Calculated properties

Calculations on AgPt6Zr (#123) (biaxial ε∥ = +1.2%, (001) plane) with WC yield a calculated Eg of 0.00 eV.

Calculations on C4CoMgN4Se4 (#82) with MACE-MPA-0 (machine-learned potential) yield an isotropic shear modulus μ (Hill approximation) of 4.38 GPa, a Young's modulus E in the Hill approximation of 11.27 GPa, an elastic stiffness coefficient c11 of 22.21 GPa, an elastic stiffness coefficient c12 of 4.70 GPa, an elastic stiffness coefficient c13 of 7.20 GPa and an elastic stiffness coefficient c33 of 7.54 GPa.

Calculations on Ba2PtIrSb2 (P-6m2) with r2SCAN meta-GGA yield an elastic stiffness coefficient c33 of 81.43 GPa, an elastic stiffness coefficient c44 of 22.76 GPa, a Hill-averaged Poisson ratio of 0.335, a speed of sound (longitudinal, polycrystalline) of 3.459 km/s, a transverse wave speed cT in a polycrystalline solid of 1.724 km/s and a Debye temperature ΘD from the average sound velocity of 186.2 K.

With HSE06+D3(BJ), we obtain for AsCl2SbTe2 (#8) a calculated Eg of 1.24 eV.

Calculations on Li2MgBr4 (Cmmm) (+0.8% uniaxial strain along [010]) with HSE06 hybrid DFT yield a volume of 23.9 Å3/atom.

Calculations on BaS3Sr2 (#12) with TASK yield a hole conductivity effective mass (directional harmonic mean) of 0.670 m_e.

With PBE0-1/3, we obtain for Ir5P5Ta4 (#82) a calculated Eg^dir of 2.905 eV.

Calculations on V2MoO8 (C2) with r2SCAN meta-GGA yield a hole conductivity effective mass (directional harmonic mean) of 1.558 m_e.

Calculations on PtS6Sn2 (#12) with optPBE-vdW yield a volume of 22.8 Å3/atom.

With r2SCAN meta-GGA, we obtain for GeSi3Sn4 (#8) (+1.6% (001) biaxial strain, out-of-plane dimension fixed) a calculated Eg of 0.00 eV.

With r2SCAN meta-GGA, we obtain for GaHf2N (#160) a mass per unit volume of 11.93 g/cm^3, a mean nearest-neighbour distance of 2.389 angstrom, a cell parameter a of 3.185 angstrom, a c-axis lattice parameter of 20.95 angstrom and an average Ga-site bond length (12 nearest neighbors) of 3.035 angstrom.

With HSE06 hybrid DFT, we obtain for As4Ca3Hg2 (#12) (fixed Ca3Zn2As4 cell) a calculated Eg of 0.00 eV.